Computed values

We ran PBEsol on AlIn$_2$Sb$_3$ [Imm2, orthorhombic] (uniaxially strained by -2% along [100]) (remark: doubtful) and found that its elastic strain energy is 5.047 meV per atom.

When Y2FeCoGe4 [P1, triclinic] is calculated with r2SCAN, the average DOS within approximately ±0.4 eV of the Fermi level is 0.513 states/eV per atom.